Calculations on Li-site Mg at the (11-20) 180° domain boundary in R3c LiNbO3 (the Y wall, charge +1, defect at (0.25, 0.25, 0.25) of the non-polar parent's rhombohedral cell, one defect per 82 Å² of wall) with PBEsol on r2SCAN+rVV10 geometries (remark: not checked against measurements) yield a pristine-wall migration barrier for the same area of wall of 0.172 eV. Calculations on a surface O atom (bonded to H and 2 Zn, and to Mg of the adsorbate; 0.3 Å below the adsorbate-free surface's top heavy atom; one of 2 alike) beside intact adsorbed MgCp2 on amorphous InGaZnO4 surface with OH at an areal density of 6.9 nm⁻² (coverage 0.86 per nm²) with r2SCAN+rVV10 (remark: one small patch, and a learned potential made the glass; the surface is metastable, as it has a lower form; partly dissociated, with a bond stretched by over 18%; a bond of the surface opens) yield an interatomic distance between bonded O and H atoms of 0.96 Å, a smallest bonded O–Zn distance of 1.99 Å, a longest O-Zn bond distance of 2.24 Å and an interatomic distance of the O-Mg bond (substrate to adsorbate) of 2.00 Å. With r2SCAN+rVV10 on rescaled PBEsol geometries, we obtain for atomic S_ads on the (111) face of platinum (Pt) in Fm-3m (unreconstructed, with the B step (close-packed, with a triangular microfacet), on the vicinal (332) surface with terraces 12.8 Å wide, one S per 8.3 Å of step, with S at the step, in an fcc hollow, bonded to 2 Pt of the step's edge and 1 Pt of the terrace) (remark: not checked against measurements) an E − E(most stable terrace site) of -0.13 eV. With r2SCAN meta-GGA, we obtain for off-center Cl on Mo's site in Mo3Al in Pm-3n a ΔV_rel, 216-site supercell of 3.5 Å^3, a shortest defect–Al distance of 2.46 Å, a distance of the Cl defect atom from the centre of its site of 0.73 Å and a net atomic charge of the Cl defect atom from Bader analysis of -1.00 e. Calculations on oxygen diffusion from below toward the Ir(111) surface (1.7 O atoms/nm², from its most stable site up to 2.15 Å deep to that on the surface) with rev-vdW-DF2 + harmonic transition-state theory yield a log₁₀(k/s⁻¹) at 200 °C of 12.2, a log₁₀(k/s⁻¹) at 300 °C of 12.4 and a log₁₀(k/s⁻¹) at 400 °C of 12.5. With r2SCAN meta-GGA, we obtain for AuCu3-type YTl3 in Pm-3m (r2SCAN structure) a ρ₀λ product (constant mean free path approximation) of 11.7 ×10⁻¹⁶ Ω m². With HISS, we obtain for interstitial Hf (Hf_i) in monoclinic hafnia in P21/c (net spin 0 μB at charge 0 and 1 μB at charge -1) (remark: this method missed its lab check) a (0/-) CTL above the VBM of 5.92 eV and a (0/-) CTL below the CBM of 0.66 eV. Calculations on the gas-phase ion-pair formation e⁻ + Hf(MeCp)(NMe2) → Hf(MeCp)⁺ + NMe2⁻ + e⁻ with B2GP-PLYP-D3(BJ)//ωB97X-D3(BJ) (remark: not checked against measurements; a ground state's spin is unsure) yield a thermodynamic threshold (T = 0 K) of 9.34 eV. Calculations on Y on Al's site in wurtzite AlN in P63mc (neutral, 1e20 defects/cm³, averaged over directions) with r2SCAN + T-matrix and Boltzmann transport (remark: this method missed its lab check) yield a κph at T = 200 K of 185 W/m·K, a κph at T = 400 K of 107 W/m·K and a κph at T = 600 K of 76.5 W/m·K. Calculations on a short-circuited TaN(111)/GaN(0001)/TaN(111) capacitor with a wurtzite film and Ta-terminated electrodes (8 cation planes thick, rock-salt TaN strained to fit the film, single domain, planes counted from the interface that the polarization points away from) with r2SCAN+rVV10 (remark: not checked against measurements; an interface reacted) yield a Bader charge averaged over the cations in cation plane 7 of 1.35 e and a Bader charge averaged over the cations in cation plane 8 of 0.25 e. With B3LYP-D4/C-PCM, we obtain for the first transition state in the aqueous cleavage of the Ge-Ge bond of GeH(GeH3)F-GeH3 (a cluster model of germanium) by HF (3 further explicit waters, etchant at 1 mol/L, associative path; at this point: Ge-F forms and 2 H transfers) a length of the Ge–Ge bond to the leaving group of 2.435 Å, an absolute value of the imaginary frequency of 366 1/cm, a length of the partially formed Ge-F bond of 2.330 Å and an entering group–reaction centre–leaving group angle of 82 °. With LAK on r2SCAN geometries, we obtain for an O atom (neighbours Ga at 1.85 Å (which has 4 O), Ga at 1.99 Å (5 O), In at 2.15 Å (6 O); 2.32 Å from the defect) at interstitial H (charge -1; as H on metal; nearest metals Ga at 1.6 Å, Ga at 2.0 Å, Ga at 2.4 Å, In at 3.1 Å and Ga at 3.2 Å) in In-Ga-O in the amorphous phase (In:Ga at. ratio 1:5) (remark: such values missed their lab check; a learned potential made the glass; usually not the lowest form at this charge) a ¹⁷O quadrupolar coupling constant C_Q of 5.46 MHz and an EFG asymmetry parameter η of 0.86. Calculations on the gas-phase reaction Se(OEt)2 → Se(OH)(OEt) + C2H4 with ωB97M-V//PBE0-D3(BJ) (remark: not checked against measurements) yield a ΔH_298K for the reaction of 66.5 kJ mol⁻¹, a reaction Gibbs energy, ΔrG, at T = 298 K and p = 1 bar of 18 kJ mol⁻¹, a reaction Gibbs energy, ΔrG, at T = 500 K and p = 1 bar of -17 kJ mol⁻¹ and a reaction Gibbs energy, ΔrG, at T = 700 K and p = 1 bar of -52 kJ mol⁻¹. Calculations on the 10 O atoms (those within 4 Å of the defect) at an O vacancy (charge +2; the missing O was bonded to 4 In; nearest metals In at 2.3 Å, In at 2.5 Å, In at 2.5 Å, In at 2.6 Å and In at 3.1 Å) in amorphous In2O3 with r2SCAN meta-GGA (remark: not checked against measurements; a learned potential made the glass; without the cell's charged background, about 0.2 eV higher per unit of positive charge) yield a site-averaged initial-state O 1s CLBE shift relative to the same sites without the defect of 0.37 eV. With HSE06 on r2SCAN geometries, we obtain for an O atom (bonded to 1 In, 1 Ga and 1 Zn; 3.14 Å from the defect) at an O vacancy holding one H (charge +1; as H on metal; the missing O was bonded to 1 In and 2 Ga; nearest metals Ga at 1.9 Å, Ga at 1.9 Å, In at 2.7 Å, Zn at 3.4 Å and In at 3.5 Å) in amorphous In-Ga-Zn oxide (In:Ga:Zn = 1:3:2) (remark: such values missed their lab check; a learned potential made the glass) a ¹⁷O quadrupolar coupling constant C_Q of 5.82 MHz. With r2SCAN+rVV10//rev-vdW-DF2, we obtain for the cyclo[C(CH2CH3)CH2CH2CH2CH2] ring on the Ru/Si termination of CsCl-type RuSi(110) (remark: the same calculation in rev-vdW-DF2 missed its lab check) a ΔE_form (ref. CH4(g) and H2(g)) of 5.46 eV. With HSE06 on r2SCAN geometries, we obtain for an In atom (bonded to 5 O; 3.04 Å from the defect) at interstitial H (charge +1; as a hydroxyl; nearest metals Ga at 2.5 Å, Zn at 2.6 Å, In at 2.8 Å, In at 2.8 Å and In at 3.0 Å) in amorphous mixed oxide of indium, gallium and zinc in the atomic proportions 2:2:1 (remark: such values missed their lab check, which had only other elements; a learned potential made the glass; the sign means little, as η is near 1) a C_Q (e²qQ/h) of ¹¹⁵In of -117 MHz. With r2SCAN meta-GGA, we obtain for O_i at the Σ3 (111)[1-10] STGB in CsCl-type IrAl (one solute atom per 0.62 nm²) (remark: not checked against measurements) an E_seg at the most stable site, relative to a bulk IrAl interstitial site (negative = bound) of -2.54 eV. Calculations on the reaction Ni(EtCp)2* + H* → Ni(EtCp)* + EtCpH* on Al/Ni-terminated NiAl(110) (EtCpH: 1-ethylcyclopentadiene) with RPBE//rev-vdW-DF2 (remark: the path may rise further; only an estimate, as no saddle converged) yield an activation energy relative to the separately adsorbed reactants of 1.47 eV. Calculations on adsorption structure of SiCl4 on unterminated cubic TaN(100), distorted (coverage 0.65 per nm², intact) with rev-vdW-DF2 (remark: the same calculation in r2SCAN+rVV10 missed its lab check; partly dissociated, with a bond stretched by over 18%; the thin slab distorts; the surface is metastable, as it has a lower form; at best metastable, as a reacted form is lower in r2SCAN+rVV10) yield an E_slab+ads − E_slab − E_ads,free of -2.85 eV. Calculations on the reaction Al(CH3)2(Cp)* → Al(CH3)(Cp)* + CH3* on Al-terminated θ-CuAl2(001) with r2SCAN+rVV10//rev-vdW-DF2 (remark: this method puts whole depositions too far uphill; a bond is so stretched that an adsorbate may be little more than its pieces) yield a reaction energy for separately adsorbed reactants and products of -0.04 eV. With ωB97X-D3(BJ), we obtain for the pre-reaction complex of the gas-phase ligand exchange NbBr5 + Al(C2H5)3 → Nb(C2H5)Br4 + Al(C2H5)2Br (singlet) a separation of the aluminum and bromine atoms between which the reaction forms a bond of 2.66 Å and a MBO(Al–Br) for the bond formed during the reaction of 0.35. With DD-PBE0 on HSE06 geometries, we obtain for interstitial O (O_i) in zinc(II) oxide (ZnO) (charge +1, spin 1/2, about C1 symmetry, nucleus: Zn with 4 O at 1.97 to 1.98 Å, 2.92 Å from the atom with the most spin) (remark: the isotropic part lacks core polarization) an isotropic part of the zinc-67 hyperfine coupling of -1.22 MHz and a ⁶⁷Zn dipolar hyperfine coupling T (A∥ = a_iso + 2T) of 0.23 MHz. With r2SCAN meta-GGA, we obtain for cation-codoped polar orthorhombic HfO2 containing Y (12.5% of cation sites) and Nb (12.5% of cation sites) (stress-free, one quasi-random Hf24Y4Nb4O64 cell, uniform polarization reversal with oxygen crossing the cation planes, through Pbcm) (remark: the same calculation in r2SCAN+rVV10 missed its lab check; real films switch at far lower fields) an intrinsic coercive field from the maximum slope of the switching path, forward of 16.9 MV/cm and an intrinsic coercive field for backward switching, from the steepest slope of the energy path of 17.2 MV/cm. With ωB97X-D3(BJ), we obtain for gaseous Ru(NMe2)3⁻ (singlet, anion of: tris(dimethylamido)ruthenium) a Ru Hirshfeld charge of 0.20 e and a Hirshfeld charge on each NMe2 ligand of -0.40 e. Calculations on the vacancy–H complex (Vac_Si–H_i) in α-quartz silicon dioxide (charge 0, spin 1/2, about C1 symmetry, nucleus: Si with 4 O at 1.60 to 1.62 Å, 3.6 Å from the atom with the most spin) with PBEsol on HSE06 geometries yield a spin density integrated over the atom's Voronoi cell of 0.000 electrons. Calculations on atomic I adsorbed on Si-terminated C54-TiSi2(111) precovered with 8.8 Br per nm² (1.36 nm² cell) with RPBE//rev-vdW-DF2 (remark: the same calculation in rev-vdW-DF2 missed its lab check on clean surfaces; the surface itself rearranges; the layer has a lower arrangement that the search missed; the search may have missed a lower arrangement of the layer; may include a further rebuilding of the surface; the layer is metastable) yield a chemisorption or physisorption energy (negative if bound) of -0.93 eV and an adsorption energy relative to that on the clean surface (positive = destabilized) of 1.04 eV. With DFT (PBEsol), we obtain for perovskite KTaO3 ((001) film at 0% biaxial strain, space group Pm-3m, pseudocubic axes a ≤ b, single domain at 0 K and fixed strain) (remark: the same calculation in r2SCAN+rVV10 missed its lab check; the soft mode is very sensitive to the pseudopotentials) an out-of-plane εr between E = −1 and +1 MV/cm of 152, an induced polarization along the film normal at E = 1 MV/cm of 13.39 μC cm⁻² and an ESD (1 MV/cm, field normal to film) of 4.98 J/cm³. Calculations on the reaction HfCl4 → HfCl3* + Cl* at a full inhibitor layer of thiophene (bound by thiophene → C4H4S*; 2.5 per nm²), less one molecule per cell, on clean (0001) surface of ruthenium (1.57 nm² cell, gas at 10 Pa) with transition-state theory on optB88-vdW//r2SCAN+rVV10 (remark: not checked against measurements; an unconfirmed saddle; with estimated vibrations) yield a common logarithm of the rate coefficient for the reverse process (per second) at 250 °C of 11.5 and a log10 of the reaction probability at 250 °C of 0.0. With transition-state theory on rev-vdW-DF2//r2SCAN+rVV10, we obtain for tetrakis(dimethylamido)hafnium adsorbed on a full inhibitor layer of benzotriazole (bound by benzotriazole → C6H5N3*; 2.0 per nm²) on bare W(110) (1.48 nm² cell) (remark: not checked against measurements; with estimated vibrations) an Arrhenius activation energy Ea,des for desorption of the intact molecule, T = 250 °C of 0.83 eV, a base-10 logarithm of the rate constant for desorption of the intact molecule in s⁻¹ at 150 °C of 9.2, a base-10 logarithm of the rate constant for desorption of the intact molecule in s⁻¹ at 250 °C of 11.1 and a base-10 logarithm of the rate constant for desorption of the intact molecule in s⁻¹ at 350 °C of 12.4. Calculations on the reaction Al* + 3 F* + 3 Sn(acac)2(g) → Al vacancy + Al(acac)3(g) + 3 SnF(acac)(g) at a top Al atom (originally bonded to 5 F) on α-AlF3(11-20) slab (1.39 nm² cell) with rev-vdW-DF2//r2SCAN+rVV10 (remark: r2SCAN+rVV10 missed its lab check on which materials etch) yield an energy change of the overall reaction per etched atom of 1.83 eV. Calculations on N on O's site in a stack of monoclinic HfO2(010) between Mo(110) electrodes (1.4 Å from the electrode's outer plane at interface 1, at a site bonded to 2 Hf + 2 Mo, 9.4×10¹³ per cm²) with HSE06 hybrid DFT (remark: one site in one model; only its sign was checked against measurements) yield an electron Schottky barrier shift (positive if the effective work function rises) of 0.08 eV.